Calculated properties

According to DFT (PBEsol), C substituting for N in TaNbN2 (P-6) (1 in 18) has a substitution energy E<sub>sub</sub> of 1.68 eV.

At the DFT (PBEsol) level, oxygen-site chlorine (Cl<sub>O</sub>) in copper(II) oxide (CuO) (P4<sub>2</sub>/mmc) (on 1 of 16 sublattice sites) (remark: doubtful) shows a substitution energy E<sub>sub</sub> of 1.84 eV.

At the WC level, carbon-site sulfur (S<sub>C</sub>) (next to 6 Zr) in Zr<sub>3</sub>NbC<sub>4</sub> (R-3m) (on 1 of 16 sublattice sites) (remark: doubtful: it includes the strain energy of another functional's geometry) shows a substitution energy E<sub>sub</sub> of -1.17 eV.

At the DFT (r2SCAN) level, phosphorus-site tin (Sn<sub>P</sub>) in cristobalite-type boron orthophosphate (I-4) (on 1 of 5 sublattice sites) (remark: doubtful) shows a substitution energy E<sub>sub</sub> of 6.61 eV.

At the PET-OMat-S (machine-learned potential) level, Co substituting for Ni in B2 NiAl (Pm-3m) (1 in 16) shows a substitution energy E<sub>sub</sub> of 0.21 eV.

At the PET-OMat-S (machine-learned potential) level, hafnium-site titanium (Ti<sub>Hf</sub>) in HfZrC (Pmn2<sub>1</sub>) (on 1 of 8 sublattice sites) shows a substitution energy E<sub>sub</sub> of 0.22 eV.

At the DFT (PBEsol) level, tin-site bismuth (Bi<sub>Sn</sub>) (site 1 of 2) in Sn<sub>2</sub>Si<sub>4</sub>CGe<sub>5</sub> (P1) (on 1 of 4 sublattice sites) (remark: doubtful: it includes the strain energy of another functional's geometry) shows a substitution energy E<sub>sub</sub> of 0.93 eV.

According to DFT (PBEsol), As substituting for O in KTaO3 (Pm-3m) (1 in 24) has a substitution energy E<sub>sub</sub> of 8.72 eV.

According to DFT-LDA, sulfur-site phosphorus (P<sub>S</sub>) (site 2 of 3) in ordered SnS<sub>1.75</sub>Se<sub>0.25</sub> (R3m) (on 1 of 14 sublattice sites) has a substitution energy E<sub>sub</sub> of 2.24 eV.

At the DFT (PBEsol) level, Sn substituting for Al in fluorite-type Al2Cu (Fm-3m) (1 in 16) shows a substitution energy E<sub>sub</sub> of 0.43 eV.

At the PBE+D3(BJ) level, sulfur-site antimony (Sb<sub>S</sub>) (site 1 of 3) in TiSnS<sub>3</sub>Se (P3m1) (biaxial ε<sub>∥</sub> = +1.6% on (0001), doping level 1/12) shows a substitution energy E<sub>sub</sub> of 1.96 eV.

According to PBE+D3(BJ), aluminum-site cadmium (Cd<sub>Al</sub>) in ordered AlAs<sub>0.5</sub>P<sub>0.5</sub> (P-4m2) (on 1 of 16 sublattice sites) (remark: doubtful: it includes the strain energy of another functional's geometry) has a substitution energy E<sub>sub</sub> of 1.85 eV.